First-principles data

compound & symmetry & case & theory & remark & result \\
\hline
monoclinic Ni4AgSb & C2/m & - & PBEsol & - & lowest optical phonon frequency at Γ (imaginary shown as negative) 46.52 cm⁻¹ \\
monoclinic Ta2W2Ti & C2/m & - & PBEsol & - & lowest optical phonon frequency at Γ (imaginary shown as negative) 99.05 cm⁻¹ \\
orthorhombic Sc3InN4 & Pmmn & - & r2SCAN & - & lowest optical phonon frequency at Γ (imaginary shown as negative) 96.98 cm⁻¹; average lattice thermal conductivity at 300 K 12.34 W/(m K); orientation-averaged phonon thermal conductivity at 300 K for isotopically pure material 12.35 W/(m K) \\
orthorhombic Ba4BiAsO8 & Cmmm & - & r2SCAN & - & lowest optical phonon frequency at Γ (imaginary shown as negative) 15.28 cm⁻¹; mean clamped-ion dielectric constant 4.617; orientationally averaged refractive index in the long-wavelength limit 2.149 \\
3R-NbSe2 & R3m & -0.5% biaxial strain in the (0001) plane & BEEF-vdW & - & lowest optical phonon frequency at Γ (imaginary shown as negative) 124.7 cm⁻¹ \\
SrZn2Al2 & I4/mmm & - & PBEsol & - & lowest optical phonon frequency at Γ (imaginary shown as negative) 117.2 cm⁻¹; e-ph resistivity at 300 K (I ∥ ab) 9.332 micro-ohm cm; ρ_ph(300 K) along c 11.84 micro-ohm cm; λ_e-ph 0.322; mean free path l_e of conduction electrons at 300 K 12.81 nm \\
CsSrH2F & P4/mmm & - & LDA & - & lowest optical phonon frequency at Γ (imaginary shown as negative) 26.17 cm⁻¹; mean clamped-ion dielectric constant 3.184; orientationally averaged refractive index in the long-wavelength limit 1.784; signed birefringence (n_ε − n_ω) -0.012 \\
cubic Mn2FeSi & F-43m & in the Mn2FeGe lattice & PET-OMat-S (machine-learned potential) & - & lowest optical phonon frequency at Γ (imaginary shown as negative) 224.5 cm⁻¹ \\
Hg4Se3Te & R3m & -2.4% biaxial strain in the (11-20) plane & PET-MAD-S 1.6 (machine-learned potential) & - & lowest optical phonon frequency at Γ (imaginary shown as negative) 11.87 cm⁻¹ \\
tetragonal Nb2FePtSn2 & I-42d & - & PET-OMat-S (machine-learned potential) & - & lowest optical phonon frequency at Γ (imaginary shown as negative) 88.75 cm⁻¹ \\
monoclinic SbTeCl & C2/m & in the SbSeCl lattice & r²SCAN+D3(BJ) & - & lowest optical phonon frequency at Γ (imaginary shown as negative) 45.18 cm⁻¹ \\
monoclinic Mn2HgSeTe2 & Cm & - & r2SCAN & not the ground state & lowest optical phonon frequency at Γ (imaginary shown as negative) 30.19 cm⁻¹ \\
orthorhombic AgAuSn8 & C222 & biaxial ε_∥ = -1%, (100) plane & r2SCAN & - & lowest optical phonon frequency at Γ (imaginary shown as negative) 24.66 cm⁻¹ \\
tetragonal Ag2InGaTe4 & I-42m & - & PBEsol & - & lowest optical phonon frequency at Γ (imaginary shown as negative) 33.26 cm⁻¹ \\
rhombohedral In2Al3N5 & R3m & - & r²SCAN+D4 & - & lowest optical phonon frequency at Γ (imaginary shown as negative) 63.08 cm⁻¹; mean clamped-ion dielectric constant 5.366; orientationally averaged refractive index in the long-wavelength limit 2.317 \\
tetragonal HfTiSi & P4/nmm & - & PBEsol & - & lowest optical phonon frequency at Γ (imaginary shown as negative) 108.3 cm⁻¹; e-ph resistivity at 300 K (I ∥ ab) 28.31 micro-ohm cm; ρ_ph(300 K) along c 54.48 micro-ohm cm; λ_e-ph 0.440; mean free path l_e of conduction electrons at 300 K 3.862 nm \\
trigonal Ba3Hf2PbO9 & P-3m1 & - & PBEsol & - & lowest optical phonon frequency at Γ (imaginary shown as negative) 49.06 cm⁻¹; mean clamped-ion dielectric constant 5.001; orientationally averaged refractive index in the long-wavelength limit 2.236; signed birefringence (n_ε − n_ω) -0.003 \\
orthorhombic copper scandium oxide & Pna2_1 & in the CuGaO2 lattice & MACE-MPA-0 (machine-learned potential) & - & lowest optical phonon frequency at Γ (imaginary shown as negative) 57.35 cm⁻¹ \\
orthorhombic CdZn4S3Te2 & Imm2 & - & Stillinger-Weber (force field) & - & lowest optical phonon frequency at Γ (imaginary shown as negative) 47.05 cm⁻¹ \\
tetragonal Al5As4Sb & I-4m2 & - & r2SCAN & - & lowest optical phonon frequency at Γ (imaginary shown as negative) 64.63 cm⁻¹ \\
trigonal SnCd2SSe2 & P3m1 & - & PET-MAD-S 1.6 (machine-learned potential) & - & lowest optical phonon frequency at Γ (imaginary shown as negative) 45.08 cm⁻¹ \\
tetragonal SrMg2P2 & I4/mmm & - & r2SCAN & - & lowest optical phonon frequency at Γ (imaginary shown as negative) 46.87 cm⁻¹ \\
orthorhombic Cu2In & Cmcm & under 4 GPa & HISS & - & lowest optical phonon frequency at Γ (imaginary shown as negative) 22.71 cm⁻¹ \\
triclinic IBrCl2 & P-1 & under 2 GPa & r²SCAN+D3(BJ) & - & lowest optical phonon frequency at Γ (imaginary shown as negative) 53.73 cm⁻¹ \\
Co2NiGa & F-43m & - & HSEsol & - & lowest optical phonon frequency at Γ (imaginary shown as negative) 131.9 cm⁻¹ \\
rhombohedral SnZnS2 & R-3m & - & r2SCAN & - & lowest optical phonon frequency at Γ (imaginary shown as negative) -85.95 cm⁻¹ \\
orthorhombic Sc2S2Se & Immm & - & PBEsol & - & lowest optical phonon frequency at Γ (imaginary shown as negative) 69.69 cm⁻¹; mean clamped-ion dielectric constant 9.225; average lattice thermal conductivity at 300 K 9.206 W/(m K); orientation-averaged phonon thermal conductivity at 300 K for isotopically pure material 9.309 W/(m K); orientationally averaged refractive index in the long-wavelength limit 3.037 \\
Cu2HgSiS4 & Pc & +1.5% shear strain between [001] and [010] & r2SCAN & - & lowest optical phonon frequency at Γ (imaginary shown as negative) 38.44 cm⁻¹ \\
cubic PtAg3 & Pm-3m & biaxial ε_∥ = +1%, (111) plane & HSE06 & - & lowest optical phonon frequency at Γ (imaginary shown as negative) 106.7 cm⁻¹ \\
monoclinic Sc2InAlN4 & Pm & - & PET-OMAD-S (machine-learned potential) & - & lowest optical phonon frequency at Γ (imaginary shown as negative) 111.7 cm⁻¹ \\
Ga3Al2P2Sb3 & R3m & +1% biaxial strain in the (0001) plane & HSE06 & - & lowest optical phonon frequency at Γ (imaginary shown as negative) 39.01 cm⁻¹ \\
CaHOBr & P63mc & - & PBEsol & - & lowest optical phonon frequency at Γ (imaginary shown as negative) 48.63 cm⁻¹ \\